Computed values

DD-PBE0 on r²SCAN geometries run on Cu atom inserted into amorphous ZnSnO3, charge state -1, E_F at midgap, averaged over the lowest-energy site of each cell (remark: not checked against measurements; a learned potential made the glass; charge or spin leaves the guest in some cells; an electronic state is unsure) finished: insertion energy relative to an isolated Cu atom = -1.29 eV
rev-vdW-DF2 run on interstitial O in the Ru(10-10) subsurface, 1.4 O atoms/nm², lowest-energy site within 2.15 Å below the surface finished: maximal displacement magnitude among host atoms = 0.54 Å, host-lattice distortion energy E_dist = 2.21 eV
ωB97M-V with measured sublimation enthalpies run on the reaction MoF6(g) + 3 HCOOH(g) → Mo(s) + 3 CO2(g) + 6 HF(g) (remark: this method missed its lab check) finished: enthalpy of reaction at 298 K = -0.84 eV
PBE0-D3(BJ) run on gas-phase reaction Fe(CO)4(PF3) → Fe(CO)3(PF3) + CO finished: length of the Fe-C bond to the dissociating ligand before dissociation = 1.790 Å, sum of Wiberg-Mayer bond orders to the leaving ligand = 0.78, relaxed force constant of the breaking bond = 303 N/m, net Bader charge on the leaving group in the reactant = -0.13 e, D_e (frozen fragment geometries) = 245 kJ/mol